DFT results

According to DFT-LDA, ZrSSe(Se-Zr-S)/PtSe2 in AbC AbC stacking, ZrSSe on top and its atoms listed from the bottom (stacking order: bottom → top, anions: uppercase, in-plane lattices: strained to match) (remark: not checked against measurements; rough, as the gap is nearly or fully closed) has an interlayer spacing between the facing atomic planes of 2.664 Å, an electrostatic potential step (vacuum above minus below) of 31.0 mV, an interlayer shear mode of rigid layers of 25.9 cm-1 and an interlayer breathing mode of rigid layers of 36.8 cm-1.

According to r2SCAN ΔSCF on r2SCAN+rVV10 geometries, a C atom (in CH3Ga; bonded to 3 H and Ga) of reacted GaMe3 (split into CH3Ga (on Pt) and 2 × CH3 (on Pt)) on bare Pt(111) slab (surface coverage 0.94 nm⁻²) (remark: not checked against measurements; other products may be lower) has a core-level C 1s binding-energy shift (relative to C bonded to 3 H and Ga in gaseous GaMe3, after adding the adsorbate-free surface's work function) of -0.21 eV, an initial-state part of the C 1s shift (relative to C bonded to 3 H and Ga in gaseous GaMe3, after adding the adsorbate-free surface's work function) of 1.92 eV and a final-state (screening) part of the C 1s shift (relative to C bonded to 3 H and Ga in gaseous GaMe3, after adding the adsorbate-free surface's work function) of -2.13 eV.

At the HSE06 on r2SCAN geometries level, an O atom (bonded to 1 Ga and 2 Zn; 3.08 Å from the defect) at an O vacancy holding one H (charge +1; as H on metal; the missing O was bonded to 1 Ga and 3 Zn; nearest metals Zn at 1.8 Å, Zn at 1.8 Å, Zn at 2.7 Å, Zn at 2.9 Å and Ga at 2.9 Å) in a-In–Ga–Zn–O with cation ratio In:Ga:Zn = 1:3:6 (remark: such values missed their lab check; a learned potential made the glass; includes a lasting rearrangement of the glass) shows a quadrupole coupling C_Q of ¹⁷O of 5.35 MHz.

At the r2SCAN+rVV10 level, a strontium dopant on a germanium site in Ge4SeS3 (P-1) (ordered alloy, Wyckoff position 2i, coordinated by 3 S at an average distance of 2.44 Å) shows a Bader charge of the Sr atom (defect charge 0) of 1.50 e.

At the HSE06 on r2SCAN geometries level, an O atom (bonded to 2 In and 1 Ga; 3.24 Å from the defect) at an O vacancy (charge 0; the missing O was bonded to 1 In and 2 Ga; nearest metals Ga at 1.6 Å, In at 1.7 Å, Ga at 2.2 Å, Zn at 2.9 Å and In at 3.1 Å) in a-In–Ga–Zn–O with cation ratio In:Ga:Zn = 2:3:1 (remark: such values missed their lab check; a learned potential made the glass) shows a quadrupole coupling C_Q of ¹⁷O of 5.26 MHz.

At the optB86b-vdW on r2SCAN geometries level, an indium dopant on a tungsten site in tungsten mononitride (Pm-3m) (remark: not checked against measurements) shows a solution energy (against bulk In and bulk W) of 3.96 eV.

According to HSE06 ΔSCF on r2SCAN+rVV10 geometries, a surface Ti atom (bonded to 5 O, and to F of the adsorbate; 0.5 Å below the adsorbate-free surface's top heavy atom; one of 2 alike) beside reacted NF3 (split into NO (with O from the slab, with no bond to the surface) and 3 × F (on Ti)) on bare, unpassivated (101) surface of the anatase polymorph of TiO2 (surface coverage 0.86 nm⁻²) (remark: its lab check passed, but had no case like this; other products may be lower; less sure for a transition metal in a compound) has a core-level Ti 2p3/2 binding-energy shift (relative to the substrate's own line) of 0.27 eV.

At the HSE06 hybrid DFT level, a Si vacancy with added 4 H near the interface of Si4O5N2 on Si(001) (3.4 angstroms inside the silicon from interface 1) (remark: one site in one model) shows a net spin moment (charge state 0) of 0.00 μB.